La1 O6 Pb2 Ta1 (R$\bar{3}$, No. 148)
functional: PBEsol
remark: without LO-TO splitting
highest Γ-point phonon frequency: 752 cm⁻¹

LaSe2 (Immm), +2.25% biaxial strain in the (010) plane
functional: PBEsol
remark: doubtful
one-third of the trace of the high-frequency dielectric tensor: 7.647
orientationally averaged refractive index in the long-wavelength limit: 2.765